Computed values

InCaSb (P6_3/mmc, no. 194), at 2 GPa | r2SCAN+SOC | volume 27.4 Å³ per atom
NiW3Ta2 (C2, no. 5), at 8 GPa | HSEsol | volume 15.2 Å³ per atom
Au5Mo (P2/m, no. 10), -1.6% biaxial strain in the (001) plane | HISS | magnetic moment 0.00 μB per atom
Co3RuAg6Cu6 (Pm), +0.5% uniaxial strain along [100] | GGA-PBEsol | volume 13.4 Å³ per atom
CuMnO2 (P-1), +1% uniaxial strain along [100], other dimensions held | r²SCAN | magnetic moment 0.00 μB per atom
SnZnCu2SSe3 (P1, no. 1) | r²SCAN | lattice constant a 5.624 Å | lattice constant b 5.629 Å | lattice constant c 6.876 Å | density 5.414 g/cm³ | mean distance to the nearest neighbour 2.364 Å
Cu3AsTe4 (Pm, no. 6) | PET-OMat-S (machine-learned potential) | volume 27.3 Å³ per atom
Hg3CdZnS2Te3 (Pm, no. 6), +1% biaxial strain in the (001) plane | optB88-vdW | computed band gap 0.00 eV